When RuSi (ruthenium monosilicide) (space group Cmcm, no. 63) is calculated with r2SCAN+rVV10, the volume is 13.0 Å³/atom. We ran r2SCAN on B5 Sb1 Sc3 (space group Cmcm, no. 63) and found that its bulk modulus is 81 GPa. When NaCo4Si2 (space group P4/nmm) is calculated with r2SCAN (remark: the magnetic order is undecided), the largest atomic moment is 1.88 μB, the magnetisation is 0.00 T, the size of the spin polarisation at Fermi level is 0.00 % and the lead of parallel spins over the best other order is -2 meV per magnetic atom. We ran r2SCAN+rVV10 on Au1 Cs1 In4 Rb1 Tl2 (space group I4mm, no. 107) and found that its energy of formation is -0.23 eV/atom. We ran r2SCAN on Ag8 Al7 Be1 O16 (space group R-3m, no. 166) and found that its energy of formation is -2.05 eV/atom. When the (101) surface of TiWFe2Os2Al2 (space group I-42d) (no spin) is calculated with r2SCAN, the work function is 4.14 eV. When Bi1 Ru4 Zr3 (space group Im-3m, no. 229) is calculated with r2SCAN+rVV10, the shear modulus is 51 GPa and the Young's modulus is 141 GPa. When Ba6Pb7HgSe14 (space group R-3) is calculated with r2SCAN+rVV10, the calculated band gap is 1.42 eV.